First-principles data

Calculations on ZnSe (biaxially strained by +2% in the (001) plane, cell otherwise fixed) with Stillinger-Weber (force field) yield a strain energy of 8.087 meV/atom and an average in-plane stress (tensile positive) of 2.822 GPa.
Calculations on 2H-SiC (+2% isotropic strain within the (0001) plane) with EDIP (force field) yield a strain energy of 12.81 meV/atom and an average in-plane stress (tensile positive) of 9.649 GPa.
Calculations on rhombohedral NaNCO [R3m, #160] (-1% isotropic strain within the (11-20) plane) with AM05 yield a strain energy of 0.805 meV/atom and an average in-plane stress (tensile positive) of -0.614 GPa.
Calculations on rhombohedral C [R-3m, #166] (-4.5% isotropic strain within the (0001) plane) with rev-vdW-DF2 yield a strain energy of 157.3 meV/atom and an average in-plane stress (tensile positive) of -69.48 GPa.
With MACE-MPA-0 (machine-learned potential), we obtain for Zn2SeTe [P-4m2] (-3.6% biaxial strain in the (001) plane) a strain energy of 13.52 meV/atom and an average in-plane stress (tensile positive) of -2.299 GPa.
With PET-OMAD-S (machine-learned potential), we obtain for MgO ([001] axis strained uniaxially by +0.8%) a strain energy of 0.450 meV/atom and a σ (uniaxial, tension positive) of 1.891 GPa.
With PET-MAD-S 1.6 (machine-learned potential), we obtain for zinc-blende AlP [F-43m, #216] (+1% isotropic strain within the (001) plane) a strain energy of 1.583 meV/atom and an average in-plane stress (tensile positive) of 1.214 GPa.
With revPBE, we obtain for tetragonal AlB2N3 [I-4m2, #119] (biaxially strained by +1.6% in the (001) plane, cell otherwise fixed) a strain energy of 7.459 meV/atom and an average in-plane stress (tensile positive) of 10.04 GPa.
With GFN1-xTB (tight binding), we obtain for zinc-blende AlAs [F-43m] (-2.25% biaxial strain in the (001) plane, other dimensions held) a strain energy of 10.75 meV/atom and an average in-plane stress (tensile positive) of -3.733 GPa.
With PET-OMAD-S (machine-learned potential), we obtain for cubic antiperovskite Ca3NSb (-2% isotropic strain within the (111) plane) a strain energy of 8.427 meV/atom and an average in-plane stress (tensile positive) of -3.154 GPa.
Calculations on InP (-1% isotropic strain within the (111) plane) with GFN1-xTB (tight binding) yield a strain energy of 2.027 meV/atom and an average in-plane stress (tensile positive) of -1.238 GPa.
Calculations on L12 In3Y (-4.5% isotropic strain within the (001) plane) with PET-OMat-S (machine-learned potential) yield a strain energy of 24.90 meV/atom and an average in-plane stress (tensile positive) of -4.220 GPa.
Calculations on cubic NbC (+1.6% isotropic strain within the (001) plane) with MEAM (force field) yield a strain energy of 10.38 meV/atom and an average in-plane stress (tensile positive) of 8.474 GPa.
With SevenNet-0 (machine-learned potential), we obtain for rhombohedral NaN3 [R-3m, #166] ([11-20] axis strained uniaxially by +2%) a strain energy of 0.509 meV/atom and a σ (uniaxial, tension positive) of 0.520 GPa.
Calculations on tetragonal InBN2 [P-4m2, #115] (+1% isotropic strain within the (001) plane) with PET-OMAD-S (machine-learned potential) yield a strain energy of 2.194 meV/atom and an average in-plane stress (tensile positive) of 3.488 GPa.
Calculations on cubic PtZrGe [F-43m, #216] (-3% axial strain along [110] at fixed cross-section) with PW91 yield a strain energy of 13.57 meV/atom and a σ (uniaxial, tension positive) of -7.393 GPa.